cubic CaNaSb (F-43m) by MS2 => formation enthalpy -0.78 eV atom⁻¹